Calculated properties

## C20H32Cl2MnN4O12 (P-1)
r2SCAN+rVV10 results
other spins edge below the valence band top: 1.21 eV
other spins edge above the conduction band bottom: 0.00 eV

## KUOS2 (P2_1/m)
HSE06 results
computed least direct gap: 3.08 eV

## Ti2PdIn (P2_1/m)
r²SCAN results
electrons per atom (filled shells, In 5p): 2.6
band centre from the Fermi level (filled shells, In 5p): -2.67 eV

## Y2Co2Ge2C (C2/m)
HSE06 results
sizes of the largest moments within atomic spheres (Co): 1.41 μB

## TiRuAs (Ima2)
r²SCAN results
electrons per atom (filled shells, As 4p): 3.7
band centre from the Fermi level (filled shells, As 4p): -5.13 eV

## Ag2CO3 (P21/m)
GW (G0W0 from r2SCAN) results
computed band gap: 2.2 eV
measured: band gap = 2.5 eV (monoclinic)

## HfTa4Ir5 (P4/mmm)
r²SCAN results
absorption of a small sphere in water (400 to 700 nm): 8.6 μm²/μm³
absorption of a small sphere in water (700 to 1350 nm): 8.8 μm²/μm³

## Ba2CuMoO6 (I4/mmm)
r2SCAN+U results
energy above hull: 12 meV/atom
density: 6.57 g/cm³